{"formula": "NiPd2Co(110)", "sg": "Pmmm, No. 47", "case": "6.4 Å film", "xc": "DFT (PBEsol)", "remark": "doubtful: the cells may differ in a second way, such as a distortion that only some of them made, so their differences needn't come from the stated change", "work function [eV]": 5.16}
{"formula": "ZnBe3O4", "case": "film, in (010) orientation,, about 10 Å thick (on the ordered crystal's own axes)", "xc": "DFT (PBE)", "work function [eV]": 4.61}
{"formula": "Al3Ir(010)", "sg": "C2/m, No. 12", "case": "5.8 Å film", "xc": "DFT-LDA", "work function [eV]": 4.26}
{"formula": "HfZrTiN3", "sg": "Imm2", "case": "(010) surface, 8.9 Å film", "xc": "DFT (PBE)", "work function [eV]": 2.29}
{"formula": "Au2Pd(001)", "sg": "I4/mmm, No. 139", "case": "17.8 Å film", "xc": "DFT (r2SCAN)", "work function [eV]": 5.17}
{"formula": "PtSn4-type Sn4Ir(110)", "case": "8.4 Å film", "xc": "DFT (PBE)", "work function [eV]": 4.18}
{"formula": "orthorhombic Ni3Sb(100)", "case": "8.6 Å film", "xc": "vdW-DF2", "work function [eV]": 4.54}
{"formula": "rock-salt InN", "sg": "Fm-3m", "case": "(110) surface, 21.4 Å film", "xc": "DFT (r2SCAN)", "work function [eV]": 4.56}